Computed values

## Te at the Σ9 (221)[1-10] symmetric tilt grain boundary in fcc Ag, substituting for Ag 0.6 Å from the boundary plane, one solute atom per 0.76 nm²
r2SCAN results
remark: this method missed its lab check
solute segregation energy, referenced to a substitutional site in bulk Ag (negative values favour segregation): -0.34 eV